| compound | space group | system | method | remark | result |
|---|---|---|---|---|---|
| amorphous In-Ga-Zn oxide (In:Ga:Zn = 4:2:3) | - | O atom (bonded to 1 In, 1 Ga and 1 Zn; 3.31 Å from the defect) at an O vacancy (charge +2; the missing O was bonded to 1 In, 1 Ga and 2 Zn; nearest metals Zn at 2.3 Å, Zn at 2.3 Å, Ga at 2.9 Å, Ga at 3.2 Å and In at 3.7 Å) | LAK on r2SCAN geometries | such values missed their lab check; a learned potential made the glass; includes a lasting rearrangement of the glass | ¹⁷O quadrupolar coupling constant C_Q 5.20 MHz |
| NiAs-type IrSn | - | - | PBEsol + Boltzmann transport | the same calculation in r2SCAN missed its lab check | ρa(673 K), phonon-limited 17.9 μΩ·cm; ρc(673 K), phonon-limited 39.3 μΩ·cm; orientationally averaged phonon-limited resistivity at 673 K 21.9 μΩ·cm |
| amorphous Al2O3 with 7.2 OH per nm² | - | C atom (bonded to 3 H and N) of intact adsorbed HNEtMe, coverage 0.90 per nm² | r2SCAN on r2SCAN+rVV10 geometries | one small patch, and a learned potential made the glass; the surface is metastable, as it has a lower form | Bader atomic charge q(C) in the electronic ground state 0.27 e; QTAIM charge of C in the presence of the core hole, including the hole's charge -0.78 e; Bader electrons gained by the adsorbate upon core-hole creation (overestimates the charge transfer) 0.09 |
| amorphous InGaZnO4 (cooled at 3 K/ps) | - | O atom (bonded to 2 In and 2 Zn; 3.53 Å from the defect) at an O vacancy holding two H (charge +2; as one H on metal and a hydroxyl; the missing O was bonded to 1 In, 1 Ga and 1 Zn; nearest metals In at 2.0 Å, Ga at 2.0 Å, Zn at 2.5 Å, Zn at 2.9 Å and Ga at 2.9 Å) | DFT (r2SCAN) | such values missed their lab check; a learned potential made the glass | ¹⁷O quadrupolar coupling constant C_Q 2.54 MHz; EFG asymmetry parameter η 0.41 |
| gas-phase reaction GeH3(NEt2) → GeH3(NHEt) + C2H4 | - | - | ωB97M-V//PBE0-D3(BJ) | not checked against measurements | ΔH‡ (298 K), one step 267.2 kJ/mol; GTS − G_reactants at 298 K and 1 bar, single step 268 kJ/mol; GTS − G_reactants at 500 K and 1 bar, single step 268 kJ/mol; GTS − G_reactants at 700 K and 1 bar, single step 268 kJ/mol |
| isolated system of one neutral lanthanum atom and one neutral osmium atom | - | ΔE = E_pair − ΣE_atom, lowest electronic state identified | scalar-relativistic MP2 | not checked against measurements; lacks spin-orbit coupling, which matters here | interatomic potential at 1.1 Å 192.4 eV; interatomic potential at 1.2 Å 116.7 eV; interatomic potential at 1.3 Å 69.52 eV; interatomic potential at 1.4 Å 39.78 eV |
| Cu2O(100) with 5.6 bridging OH per nm² (a model of copper's native oxide) | - | reaction HfCl4 → HfCl3* + Cl* at a full inhibitor layer of butanethiol (bound by BuSH + OH* → C4H9S* + H2O; 5.6 per nm²), less one molecule per cell,, 1.43 nm² cell, gas at 10 Pa | transition-state theory on HSE06-D3(BJ)//r2SCAN+rVV10 | not checked against measurements; from a constrained structure, not a true saddle; the top may be a constrained point on the way into the layer; with estimated vibrations | log10 of the rate constant from the adsorbed state in s⁻¹ at 250 °C 4.8 |
| IrSi | No. 62 | O bound to the Ir vacancy, O adjacent to 2 Si and 1 Ir, including the cost of creating the vacancy, H₂O as O source with H₂ as by-product, elemental reservoir for the removed Ir | DFT (r2SCAN) | not checked against measurements | dissolution energy neglecting zero-point vibrations 2.06 eV; dissolution energy including zero-point vibrational energy 1.85 eV |
| CHNH₂_ad → CHNH_ad + H_ad on Al-terminated γ-TiAl (110) | - | - | harmonic transition-state theory on rev-vdW-DF2 | this method missed its lab check on barriers | log10(kf/s⁻¹) at 200 °C 4.4; log10(kf/s⁻¹) at 300 °C 5.9; log10(kf/s⁻¹) at 400 °C 6.9; log10 of the reverse rate constant in s⁻¹ at 300 °C, per site at unit coverages -1.0 |
| electron-induced cleavage of a free BCl₂(NH₂) molecule into neutral BCl₂, the NH₂⁺ fragment ion and 2 outgoing electrons | - | - | ωB97M-V//ωB97X-D3(BJ) | not checked against measurements | thermochemical threshold at 0 K 16.98 eV |
| wz-GaN with Hf and compensating vacancies on 18.8% and 6.25% of the cation lattice sites, respectively | - | fully relaxed Ga₃₆Hf₉N₄₈ supercell, one special quasi-random structure | r2SCAN+rVV10 | not checked against measurements | a-axis lattice parameter 3.262 Å; cell parameter c 5.153 Å |
| reaction H₃PO₄ + Sn(OH)₃(OIn(OH)₂(H₂O)) → Sn(OH)₃(OP(O)(OH)₂) + In(OH)₃(H₂O) in aqueous solution | - | 1 molar in pure water, molecules treated as undissociated, explicit solvent omitted | r2SCAN-D4/SMD//B3LYP-D4 | checked against only a few measurements | ΔG at 25 °C -1.7 kJ/mol |